Calculated properties

Within r2SCAN meta-GGA, Ag8TeF6 in R-3, No. 148 is found to have a ΔH_f of -0.97 eV/atom.
Sn3SiO8 in R-3, No. 148 was studied in r2SCAN meta-GGA, where its ΔH_f equals -1.93 eV/atom.
Cu3Sn2 in C2/m, No. 12 was studied in PET-OMAD-S (machine-learned potential), where its ΔH_f equals 0.09 eV/atom.
In5N4As in I-4m2, No. 119 was studied in r2SCAN meta-GGA, where its ΔH_f equals -0.03 eV/atom.
SnGe5C2 in R3m was studied in r2SCAN meta-GGA, where its ΔH_f equals 0.52 eV/atom.
TaV2Pd9 in P-3m1, No. 164 was studied in LAK (remark: doubtful: it includes the strain energy of another functional's geometry), where its ΔH_f equals -0.20 eV/atom.
Ba2SeH2 in I4/mmm, No. 139 was studied in MACE-MPA-0 (machine-learned potential), where its ΔH_f equals -1.12 eV/atom.
CuAuIn4 in P4/mmm, No. 123 was studied in DFT-LDA (remark: doubtful: it includes the strain energy of another functional's geometry), where its ΔH_f equals -0.16 eV/atom.
Nb4Au in Fmmm was studied in PET-OMAD-S (machine-learned potential), where its ΔH_f equals -0.06 eV/atom.
K3AgBr2 in I4/mmm was studied in MACE-MPA-0 (machine-learned potential), where its ΔH_f equals -1.19 eV/atom.
Sr2Cd3O5 in Immm, No. 71 was studied in r2SCAN meta-GGA, where its ΔH_f equals -1.83 eV/atom.
Within rev-vdW-DF2, Cd4HgS3Te2 in R3m (remark: doubtful: it includes the strain energy of another functional's geometry) is found to have a ΔH_f of -0.42 eV/atom.